First-principles data

Q: What does GGA-PBEsol give for wurtzite-derived ZnSiN$_2$ (under uniaxial strain of -1% in the [001] direction)?
A: The electron effective mass m* is 0.33 m₀.

Q: What does PBE+D3(BJ) give for CdHgI4 [P-4m2]?
A: The electron effective mass m* is 0.23 m₀.

Q: What does rev-vdW-DF2 give for the ruthenium oxide RuO$_4$ [C2/c] (pressure: 2 GPa)?
A: The electron effective mass m* is 2.58 m₀.

Task: estimate the r²SCAN result for YSc2In3N6 [Cm].
Answer: electron effective mass m* 0.17 m₀

Experimentally, MoS2 (P63/mmc) has an electron mass of 0.85 m_e (approximate, electron-doped surface layer, density of order 1e13 cm-2, ARPES).
Q: What does optB88-vdW give for 3R-MoS2 [R3m] (remark: doubtful)?
A: The electron effective mass m* is 0.71 m₀.

Q: What does RPBE give for the tin zinc oxide SnZnO$_2$ [P4mm]?
A: The electron effective mass m* is 0.45 m₀.

Task: estimate the rev-vdW-DF2 result for MnCl2 [C2/m] (+1.5% shear strain between [010] and [100]) (remark: doubtful).
Answer: electron effective mass m* 2.26 m₀

Q: What does GGA-PBEsol give for M'-LuTaO4 [P2/c]?
A: The electron effective mass m* is 1.88 m₀.

Q: What does GGA-PBE give for the potassium vanadium hydride KVH$_3$ [Pm$\bar{3}$m] (remark: doubtful)?
A: The electron effective mass m* is 1.11 m₀.

Q: What does PBE+SOC give for a freestanding sheet of SSc<sub>2</sub>SeTe?
A: The electron effective mass m* is 0.85 m₀.

Task: estimate the PBE+D3(BJ) result for SnAl$_2$GeO$_6$ [R3] ((0001)-plane biaxial strain: +2.4%).
Answer: electron effective mass m* 0.71 m₀

Q: What does GGA-PBE give for the silver copper aluminum sulfide AgCuAl$_2$S$_4$ [I$\bar{4}$]?
A: The electron effective mass m* is 0.21 m₀.